formula & symmetry & system & functional & result \\
\hline
Cd4S3Se & P-43m & +2% uniaxial strain along [110], other dimensions held & HSE06@PBE & calculated direct gap E$_{g}$,dir 1.609 eV \\
VZr$_{5}$N$_{6}$ & No. 12 & - & r²SCAN & density of states within about 0.4 eV of the Fermi energy 0.286 states/eV per atom; spin polarization around the Fermi energy 3.04 %; largest local spin magnetic moment μ$_{spin}$ 1.998 μ_B \\